First-principles data

When an In atom (neighbours O at 2.06, 2.13, 2.18, 2.21, 2.22 and 2.33 Å; nearest metal Ga at 3.02 Å; 3.66 Å from the defect) at an O vacancy holding one H (charge 0; as H on metal; the missing O was bonded to 3 In and 1 Ga; nearest metals Ga at 1.9 Å, In at 2.6 Å, In at 2.6 Å, In at 3.2 Å and Ga at 3.2 Å) in amorphous InGaZnO4 of low density (5.53 g/cm³) is calculated with LAK on r²SCAN geometries (remark: a learned potential made the glass; this form is never the stable one in HSE06), the net s spin on the atom (in its PAW sphere) is 0.001 electrons, the net p spin on the atom (in its PAW sphere) is 0.001 electrons and the net d spin on the atom (in its PAW sphere) is 0.001 electrons.
When SiH$_{4}$ on an amorphous SiO$_{2}$ surface with an Si-CH$_{3}$ density of 4.1 nm⁻² (molecular adsorption, coverage 0.69 nm⁻²) is calculated with r²SCAN+rVV10 (remark: one small patch, and a learned potential made the glass), the net Bader charge on the adsorbate is 0.02 e and the vacuum level shift on adsorption is 0.05 eV.